Calculated properties

| Compound | System | Functional | Remark | Result |
|---|---|---|---|---|
| reaction TiCpCl3(g) + 7/4 Si2H6(g) → TiSi2(s) + 3/2 SiCl2(g) + 5/2 C2H2(g) + 21/4 H2(g) | - | r²SCAN+rVV10//rev-vdW-DF2 | this method missed its lab check, putting depositions too far uphill | reaction energy without zero-point or thermal corrections 8.58 eV; free energy change of the reaction at 200 °C, 1 bar of each gas 4.04 eV; free energy change of the reaction at 300 °C, 1 bar of each gas 3.20 eV; free energy change of the reaction at 400 °C, 1 bar of each gas 2.36 eV |
| amorphous Si2N2O | reaction Si-N + CH3OH → Si-OCH3 + H-N of one molecule with one Si-N bond, at the bond with the lowest transition state found | PBE0-D3(BJ) on r²SCAN+rVV10 geometries | barely checked against measurements; a learned potential made the glass; probably about 0.2 eV too low, to judge by coupled cluster on molecules; the attacked bond doesn't fully break; includes the molecule's move from another atom, where it may react more easily | transition-state energy above the molecule's lowest state beside the bond 1.07 eV |
| MoSe2 (2H polytype, P63/mmc) containing 6.7×10²⁰ W atoms per cm³ on 4.17% of its Mo lattice sites | layered bulk crystal, periodic neutral dopants, pristine r2SCAN+rVV10 cell, no SOC | HSE06 on r²SCAN+rVV10 geometries | not checked against measurements | electron–dopant scattering potential (rms matrix element × cell volume) for states 0.63 Å⁻¹ apart and 0.01 eV from the band edge 6 eV Å³ |
| monolayer WSe2 on a polar monolayer of CuBiP2Se6 | 2×2 on 1×1 cells, the polar layer strained to fit, as the polar layer's dipole switches from away from WSe2 to toward it | r²SCAN+rVV10 | not checked against measurements | change in areal energy density -1.05 meV/Å^2; shift of the electrostatic potential in the vacuum above relative to that in the vacuum below 0.578 V; conduction-band offset shift Δ[Ec(WSe2) − Ec(polar layer)] -0.344 eV; variation of the average electric potential at the WSe2 atomic positions, measured from the corresponding polar-layer average 0.300 V |